First-principles data

Cl3FeRb (10-10) surface (P63/mmc, no. 194), 12.2-Å-thick slab; r²SCAN+rVV10; electron affinity: 3.7 eV